Computed values

Calculations on MoN/AlGaAs2(110) with r2SCAN with HSE06 band edges (remark: this method failed a lab check: a barrier's change between two contacts on one III–V crystal; this method failed a lab check: a barrier's change between two nitrides or other such compounds on Si or Ge) yield a Schottky barrier height for electrons of 0.83 eV and a Schottky barrier height for holes of 0.91 eV. Calculations on Hf4CuSi4/Ga2AsP(110) with r2SCAN with HSE06 band edges (remark: this method failed its lab check) yield a Schottky barrier height for electrons of 0.97 eV and a Schottky barrier height for holes of 0.84 eV. Calculations on Li/BeTe(001) with r2SCAN with HSE06 band edges (remark: this method failed a lab check: a barrier's change between two contacts on one III–V crystal; this method failed a lab check: a barrier's change between two nitrides or other such compounds on Si or Ge) yield a Schottky barrier height for electrons of 0.48 eV and a Schottky barrier height for holes of 1.93 eV. With r2SCAN with HSE06 band edges, we obtain for NiSi/Cd2SeTe(001) (remark: this method failed a lab check: a barrier's change between two contacts on one III–V crystal; this method failed a lab check: a barrier's change between two nitrides or other such compounds on Si or Ge) a Schottky barrier height for electrons of 0.12 eV and a Schottky barrier height for holes of 0.98 eV. Calculations on Fe/In2AsP(110) with r2SCAN with HSE06 band edges (remark: this method failed a lab check: a barrier's change between two contacts on one III–V crystal; this method failed a lab check: a barrier's change between two nitrides or other such compounds on Si or Ge) yield a Schottky barrier height for electrons of -0.12 eV and a Schottky barrier height for holes of 0.88 eV. With r2SCAN with HSE06 band edges, we obtain for YCu5/Ge(111) (remark: this method failed its lab check) a Schottky barrier height for electrons of 0.51 eV and a Schottky barrier height for holes of 0.15 eV. With r2SCAN with HSE06 band edges, we obtain for Y5Si3/Si(001), with segregated Pt (remark: this method failed its lab check) a Schottky barrier height for electrons of 0.18 eV and a Schottky barrier height for holes of 0.94 eV. With r2SCAN with HSE06 band edges, we obtain for NbPd3/β-Ga2O3(100) (remark: this method failed its lab check) a Schottky barrier height for electrons of 0.75 eV and a Schottky barrier height for holes of 3.44 eV. With r2SCAN with HSE06 band edges, we obtain for V on AlAs(110) (remark: this method failed a lab check: a barrier's change between two contacts on one III–V crystal; this method failed a lab check: a barrier's change between two nitrides or other such compounds on Si or Ge) a Schottky barrier height for electrons of 0.52 eV and a Schottky barrier height for holes of 1.48 eV. Calculations on single-layer h-BN/CoSi2(111) with r2SCAN+rVV10 with HSE06 band edges yield a Schottky barrier height for electrons of 3.762 eV and a Schottky barrier height for holes of 1.859 eV. Calculations on Cu(111) on top of Pb-ended PbTiO3(100) with r2SCAN+rVV10 with HSE06 band edges yield a Schottky barrier height for electrons of 1.22 eV. Calculations on a LiZn(100) contact to CdZnTe2(100) [zincblende (110)] with r2SCAN+rVV10 with HSE06 band edges (remark: this method failed a lab check: a barrier's change between two metals on one substrate) yield a Schottky barrier height for electrons of 0.41 eV and a Schottky barrier height for holes of 1.12 eV. Calculations on AuGa/SiGe(001) with r2SCAN with HSE06 band edges (remark: this method failed its lab check) yield a Schottky barrier height for electrons of 0.82 eV and a Schottky barrier height for holes of 0.22 eV. Calculations on Se in place of As at the interface of Au(001) on GaAs(001) (1.56×10¹⁴ per cm²) with r²SCAN (remark: a lone dopant may differ; an idealized interface; this method failed its lab check on Si and Ge) yield an electron injection barrier at the contact of 0.29 eV and a p-type Schottky barrier height of 0.67 eV. Calculations on Nb3Ga/O-terminated diamond(001) with r2SCAN with HSE06 band edges (remark: this method failed its lab check) yield a Schottky barrier height for electrons of 3.42 eV and a Schottky barrier height for holes of 1.88 eV. Calculations on Ni4B3/InGaP2(001) with r2SCAN with HSE06 band edges (remark: this method failed its lab check) yield a Schottky barrier height for electrons of 0.71 eV and a Schottky barrier height for holes of 1.02 eV. Calculations on TiRe/α-Ga2O3(0001) with r2SCAN with HSE06 band edges (remark: this method failed its lab check) yield a Schottky barrier height for electrons of -0.22 eV and a Schottky barrier height for holes of 4.84 eV. Calculations on a NiTe2(0001) contact to WS2(0001) with r2SCAN+rVV10 with HSE06 band edges (remark: this method failed a lab check: a barrier's change between two metals on one substrate) yield a Schottky barrier height for electrons of 0.76 eV and a Schottky barrier height for holes of 0.74 eV. Calculations on GdSi/InAlP2(110) with r2SCAN with HSE06 band edges (remark: this method failed a lab check: a barrier's change between two contacts on one III–V crystal; this method failed a lab check: a barrier's change between two nitrides or other such compounds on Si or Ge; 4f levels left out) yield a Schottky barrier height for electrons of 0.78 eV and a Schottky barrier height for holes of 1.45 eV. With r2SCAN+rVV10 with HSE06 band edges, we obtain for P42/mnm RuO2(110) on Pa-3 RuTe2(100) (remark: this method failed a lab check: a barrier's change between two metals on one substrate) a Schottky barrier height for electrons of -0.25 eV and a Schottky barrier height for holes of 0.95 eV. With r2SCAN with hybrid band edges, we obtain for the Al0.5Si0.5O0.7N0.7/Si insulator-semiconductor interface (remark: a learned potential made the glass; this method failed its lab check) an electron injection barrier of 1.445 eV and a hole injection barrier of 3.295 eV. With r2SCAN with HSE06 band edges, we obtain for CoGa/GaAs(110) (remark: this method failed a lab check: a barrier's change between two contacts on one III–V crystal; this method failed a lab check: a barrier's change between two nitrides or other such compounds on Si or Ge) a Schottky barrier height for electrons of 0.81 eV and a Schottky barrier height for holes of 0.41 eV. As measured, CoGa on GaAs has a Schottky barrier for electrons of 0.76 eV (contact codeposited in UHV). With r2SCAN with HSE06 band edges, we obtain for LaSi on Si(110), with segregated Zr (remark: this method failed its lab check) a Schottky barrier height for electrons of 0.39 eV and a Schottky barrier height for holes of 0.73 eV. With r²SCAN, we obtain for TiN(111)/4H-SiC(0001) contact with interfacial P_Si substitution (3.05×10¹⁴ per cm²) (remark: the cell has a built-in field; a lone dopant may differ; an idealized interface; this method failed its lab check on Si and Ge) an electron injection barrier at the contact of 0.41 eV and a p-type Schottky barrier height of 2.19 eV.